Ga2STe2 in Imm2, (100) surface, 10.3 Å film by DFT-LDA (remark: doubtful: it includes the strain energy of another functional's geometry) → E_surf 0.46 J/m2
HgP2 (100) in Pna21, #33, 9.8 Å film by GAM (remark: doubtful: it includes the strain energy of another functional's geometry) → E_surf 0.28 J/m2